Computed values

With r²SCAN shifted to the HSE06 gap, we obtain for Cs3Tl2PuO6 (space group C2/m) a static refractive index n(0) of 2.11, an optical dielectric constant of 4.47, a refractive index at a wavelength of 589 nm of 2.22, a birefringence in the long-wavelength limit of 0.100, a birefringence at a wavelength of 589 nm of 0.128 and an Abbe number of 12.
Calculations on Ca2Ge2Sb (space group P4/mbm) with r²SCAN+rVV10 yield a magnitude of e²qQ/h at the Ge site of 50.9 MHz, a highest NQR transition frequency for Ge of 8.38 MHz, a main component Vzz of the EFG tensor at Sb of -35.8 ×10²¹ V/m², a η of the EFG at Sb of 0.00, a magnitude of e²qQ/h at the Sb site of 470 MHz and a highest NQR transition frequency for Sb of 141 MHz.